DFT results

Al7BN8 (space group Cm, no. 8), aluminum-site vanadium, ordered alloy, Wyckoff position 4b, coordinated by 4 N at an average distance of 1.90 Å by DD-RSH-CAM (remark: less sure for a partly filled d or f shell; a charge may not be stable; this method missed its lab check) -> (2+/+) thermodynamic transition level above the valence band edge 2.18 eV, (2+/+) thermodynamic transition level below the conduction band edge 3.74 eV, (+/0) thermodynamic transition level above the valence band edge 2.33 eV, (+/0) thermodynamic transition level below the conduction band edge 3.59 eV
fragmentation of adsorbed MoOCl4 into adsorbed MoOCl3 and one chlorine adatom on the Si-terminated (112) face of tetragonal MoSi2 with silicon predeposited at an areal density of 16.9 atoms/nm², cell cross-section 1.24 nm^2 by harmonic transition-state theory on r2SCAN+rVV10//rev-vdW-DF2 (remark: the same calculation in rev-vdW-DF2 missed its lab check on clean surfaces' barriers; the layer has a lower arrangement that the search missed; the saddle has no imaginary mode on a rigid slab; the surface itself rearranges; counts from the reactant's rearranged layer; the saddle is mainly another motion than the bond's breaking; may be too fast, as any rise to the separated fragments isn't counted) -> log10 γ at 300 °C, γ = reaction probability per gas-surface collision 0.0
gas-phase dissociative electron attachment e⁻ + LaMe2 → LaMe + CH3⁻ by r2SCAN-D4//ωB97X-D3(BJ) (remark: not checked against measurements) -> thermodynamic threshold (T = 0 K) 2.54 eV
clean AlN(10-10) slab, O atom (in C2H3O2; bonded to C, and to Al of the surface; one of 2 alike) of reacted acetic acid (split into C2H3O2 (on Al) and H (on N)), coverage 1.08 × 10¹⁴ cm⁻² by HSE06 ΔSCF on r2SCAN+rVV10 geometries (remark: not checked against measurements; other products may be lower) -> O 1s binding energy shift relative to O bonded to C in gas-phase AcOH -0.34 eV
O-vacancy defect near the interface between Al2O3 and GaN(0001), GaN(000-1)/a-Al2O3, N face, interface 2, 3.8 Å into a-Al2O3, site coordinated by 4 Al by HSE06 (remark: one site in one model) -> total spin magnetization in charge state +2 0.00 μB, shortest Al···Al separation across the vacancy, charge state +2 3.02 Å
the transition state of the gas-phase ligand exchange TaBr5 + Si2H6 → TaHBr4 + SiH3SiH2Br, singlet path by ωB97X-D3(BJ) -> magnitude of the imaginary vibrational frequency 145 cm^-1, r(Ta–Si) for the extra bond linking the two reactants 3.28 Å, order of the additional tantalum-silicon bond between the two reacting species from Mayer analysis 0.17, Hirshfeld fragment charge (first reactant) 0.04 e
clean Pt(111), reaction Ru(tmm)(CO)3 → C7H5O3Ru* + H* (by C-H scission; Ru(tmm)(CO)3 = tricarbonyl(trimethylenemethane)ruthenium) at a full inhibitor layer of aniline (bound by aniline → aniline*; 1.8 per nm²), simulation cell cross-section 1.67 nm² by rev-vdW-DF2//r2SCAN+rVV10 (remark: not checked against measurements; the inhibitors move aside, over an unknown barrier; the top may be a constrained point on the way into the layer) -> transition-state energy relative to the separated reactants 0.19 eV, increase in TS energy caused by the inhibitor, relative to the uninhibited surface, each at its best site 2.51 eV
clean Al0.5Ga0.5N(10-10), reaction NH3(g) → NH2* + H* (dissociative adsorption; NH2 goes to the Ga atom and H to the N atom) at two bonded surface atoms (bare Ga and bare N), 1.27 nm² cell by transition-state theory on ωB97M-V//r2SCAN+rVV10 (remark: r2SCAN+rVV10 missed its lab check on barriers; one random arrangement of the alloy; the adsorbed state is at another site) -> log10 k_ads→TS (k in s⁻¹) at 700 °C 7.6, log10 k_ads→TS (k in s⁻¹) at 900 °C 8.6, log10 k_ads→TS (k in s⁻¹) at 1100 °C 9.3
Ar–Au pair (neutral atoms, isolated), lowest unrestricted SCF solution located by scalar-relativistic r2SCAN -> net number of unpaired spins at a separation of 2.2 Å 1, net number of unpaired spins at a separation of 2.4 Å 1, net number of unpaired spins at a separation of 2.6 Å 1, net number of unpaired spins at a separation of 2.8 Å 1, net number of unpaired spins at a separation of 3 Å 1
CHC(O)CHCO* fragmentation step giving OCCHCO* + CH* on an Co(0001) slab by harmonic transition-state theory on rev-vdW-DF2 (remark: this method missed its lab check on barriers) -> log10 k_fwd (s⁻¹) at 200 °C 9.9, log10 k_fwd (s⁻¹) at 300 °C 10.5, log10 k_fwd (s⁻¹) at 400 °C 10.9, common logarithm of the rate constant of the back reaction in s⁻¹ per site, at 300 °C and unit coverages 6.9
amorphous MoO3 with 4.1 OH per nm² (a model of molybdenum's native oxide), H2 adsorbed, 1.46 nm² cell by transition-state theory on r2SCAN+rVV10 (remark: not checked against measurements; one patch of a glass that a learned potential made) -> log10 of the first-order rate constant for molecular desorption in s⁻¹ at 450 °C 13.1
alpha-quartz SiO2 (space group P3221), As on Si's site next to Mg on Si's site, charge 0, spin 1/2, about C1 symmetry by HSE06 (remark: HSE06, which gave the structure, may spread the hole too far) -> total arsenic spin population 0.00 electrons, total magnesium spin population -0.01 electrons, total oxygen spin population 1.01 electrons, total silicon spin population 0.00 electrons
amorphous phase of In-Ga-Zn-O with 4:2:3 cation stoichiometry, O atom (bonded to 3 In; 3.08 Å from the defect) at interstitial H (charge +1; as a hydroxyl; nearest metals Zn at 2.3 Å, In at 2.6 Å, In at 2.6 Å, Zn at 2.6 Å and In at 3.0 Å) by r2SCAN (remark: such values missed their lab check; a learned potential made the glass; the structure isn't a minimum in HSE06; includes a lasting rearrangement of the glass) -> nuclear quadrupole coupling constant C_Q of ¹⁷O 4.63 MHz, quadrupolar asymmetry 0.33
4H-SiC (space group P63mc, no. 186), Er_Si, polytype 4H, cubic (k) Si lattice site, charge state q = -1 by r2SCAN -> erbium–carbon distance for the 3 closest carbon neighbors 2.19 Å, spring constant along the Er–C axis for each of the 3 nearest C atoms 12.8 eV/Å², Er–C distance (4th nearest C atom) 2.22 Å, spring constant along the line from erbium to the 4th closest carbon atom 11.3 eV/Å²
CH2CH(ads) → C2H2(ads) + H(ads) on NiSi(111) with mixed Ni/Si termination by rev-vdW-DF2 -> transition-state C–H bond length for the bond being broken 1.83 Å, magnitude of the imaginary frequency at the transition state in the rigid-slab approximation 575 cm^-1, Q_ads^TS (Bader, net) -1.93 e, zero-point energy contribution to the forward activation barrier -0.15 eV
Fe in place of Al at the 180° domain wall on (21-30) in wurtzite AlN, an IDB* with a kink every 2½ cells, whose step moves those kinks, charge 0, one defect per 82 Å² of wall by HSE06 on r2SCAN+rVV10 geometries (remark: not checked against measurements) -> easier-direction activation barrier for a domain-wall step across the defect 0.939 eV, harder-direction activation barrier for a domain-wall step across the defect 0.941 eV, overall energy barrier for the domain wall to pass the defect, easier direction 1.076 eV, overall activation energy for the domain wall to cross the defect, harder direction 1.090 eV, intrinsic domain-wall motion barrier (no defect) for the same wall area 1.011 eV
dissociation step *CH3CCCCH3 → *CH3CC + *CH3C on the (110) facet of NiAl terminated by both Al and Ni by RPBE//rev-vdW-DF2 -> activation barrier relative to the adsorbed reactant 1.31 eV
dissociation step *Ti(HI)(NH)I → *Ti(NH)I + *HI on the (100) facet of TiN terminated by both N and Ti by harmonic transition-state theory on optB88-vdW//rev-vdW-DF2 (remark: the same calculation in rev-vdW-DF2 missed its lab check on barriers) -> log10 k_fwd (s⁻¹) at 200 °C 10.1, log10 k_fwd (s⁻¹) at 300 °C 10.7, log10 k_fwd (s⁻¹) at 400 °C 11.1, common logarithm of the rate constant of the back reaction in s⁻¹ per site, at 300 °C and unit coverages 12.7
bare C54-TiSi2(001), surface Ti atom (bonded to H and 8 Si, and to C of the adsorbate; 0.1 Å above the adsorbate-free surface's top heavy atom) beside intact adsorbed InMe3, coverage 0.64 per nm² by PBEsol ΔSCF on r2SCAN+rVV10 geometries (remark: its lab check passed, but had no case like this; the thin slab distorts; the surface is metastable, as it has a lower form; at best metastable, as a reacted form is lower) -> E_B(Ti 2p3/2) − E_B(substrate Ti 2p3/2) 0.72 eV
a-InGaZnO4, O atom (neighbours Ga at 1.85 Å (which has 4 O), Ga at 1.93 Å (5 O), In at 2.09 Å (4 O)), pristine, quenched model 7, 1 eV broadening, energies calibrated against the measured ZnO peak by LAK with a full core hole on r2SCAN geometries (remark: such values missed their lab check; a learned potential made the glass) -> photon energy at which the O K-edge absorption cross section first reaches 0.25 Mb 532.05 eV, centre of gravity of the oxygen K-edge X-ray absorption spectrum over 528–548 eV 538.56 eV, O K-edge XAS peak position (1st of 2 peaks) 534.7 eV, O K-edge photoabsorption peak location (no. 2 of 2) 546.8 eV
clean Mo(110), O atom (bonded to N, and to Mo of the surface) of intact adsorbed N2O, coverage 0.89 × 10¹⁴ cm⁻² by PBEsol ΔSCF on r2SCAN+rVV10 geometries (remark: not checked against measurements; at best metastable, as a reacted form is lower) -> ΔE_B(O 1s) relative to N-bonded O in N2O gas with the surface's pre-adsorption work function added -6.20 eV
Y-doped t-HfO2 (P42/nmc) with 6.25% cation substitution, 1.56% charge-compensating and 3.12% uncompensated O vacancies per O site, fully relaxed, single Hf30Y2O61 SQS by r2SCAN+rVV10 (remark: not checked against measurements) -> shortest lattice parameter of the pseudocubic cell 5.062 Å, intermediate pseudocubic lattice parameter 5.065 Å, longest cell edge in the pseudocubic setting 5.149 Å
Pd5GaP (space group P4/mmm, no. 123), crystal structure from r2SCAN by r2SCAN + spin-orbit coupling (remark: the lattice has imaginary phonons at 295 K in one or more functionals) -> mean Fermi velocity v_F 7.28 ×10⁵ m/s
CdF2(111) slab, reaction Cd(CH3)* + F* → Cd vacancy + CdF(CH3)(g) at a top Cd atom (originally bonded to 7 F), 1.50 nm^2 surface supercell by ωB97M-V//r2SCAN+rVV10 (remark: not checked against measurements; a state may be metastable) -> E_des of the etch product 3.03 eV